Simulation summary

Crystal & Space group & System & Theory & Remark & Electron affinity [eV] \\
\hline
SbPO4 (010) surface & P21/m & 10.9 Å slab & r²SCAN & - & 3.09 \\
SnZnSe2 (tin zinc selenide) & R3m & nanosheet, layer number N = 1 & LDA & doubtful & 5.15 \\